Simulation summary

the reaction Cu(dmap)2* → Cu(dmap)* + dmap* on Al-terminated θ-CuAl2(001) precovered with 5.5 CH3 per nm² (1.83 nm² cell, dmap: 1-dimethylamino-2-propoxide) was studied in harmonic transition-state theory on optB88-vdW//rev-vdW-DF2 (remark: the same calculation in rev-vdW-DF2 missed its lab check on clean surfaces' barriers; the surface itself rearranges; the layer rearranges into a higher form than its reference, and a lower one may exist; may be too fast, as any rise to the separated fragments isn't counted), where its decadic logarithm of the forward rate coefficient in s⁻¹ at 200 °C equals 10.7, its decadic logarithm of the forward rate coefficient in s⁻¹ at 300 °C equals 11.0, its decadic logarithm of the forward rate coefficient in s⁻¹ at 400 °C equals 11.2 and its log10 of the reactive sticking probability at 300 °C, assuming no blocking by the layer equals 0.0. Within harmonic transition-state theory on optB88-vdW//rev-vdW-DF2, the dissociation of adsorbed SiHF₂ into adsorbed SiHF and F on Rh(211) (remark: the same calculation in rev-vdW-DF2 missed its lab check on barriers; only an estimate, as no saddle converged; further bonds break past the saddle) is found to have a decadic logarithm of the forward rate coefficient in s⁻¹ at 200 °C of 4.5, a decadic logarithm of the forward rate coefficient in s⁻¹ at 300 °C of 5.9, a decadic logarithm of the forward rate coefficient in s⁻¹ at 400 °C of 6.9 and a log10 of the reverse rate constant in s⁻¹ at 300 °C, per site at unit coverages of 7.5. Within harmonic transition-state theory on rev-vdW-DF2, the reaction MoO(NH3)Cl* → MoOCl* + NH3* on Mo/N-terminated β-Mo2N(001) (remark: this method missed its lab check on barriers) is found to have a decadic logarithm of the forward rate coefficient in s⁻¹ at 200 °C of 7.1, a decadic logarithm of the forward rate coefficient in s⁻¹ at 300 °C of 8.2 and a decadic logarithm of the forward rate coefficient in s⁻¹ at 400 °C of 8.9. the reaction cod* → cyclo[CCH2CH2CHCHCH2CH2CH]* + H* on Ir(111) (cod: 1,5-cyclooctadiene) was studied in harmonic transition-state theory on rev-vdW-DF2 (remark: this method missed its lab check on barriers), where its decadic logarithm of the forward rate coefficient in s⁻¹ at 200 °C equals 12.6, its decadic logarithm of the forward rate coefficient in s⁻¹ at 300 °C equals 12.6, its decadic logarithm of the forward rate coefficient in s⁻¹ at 400 °C equals 12.6, its log10 of the reverse rate constant in s⁻¹ at 300 °C, per site at unit coverages equals 7.9 and its base-10 logarithm of the reactive sticking coefficient at 300 °C equals 0.0.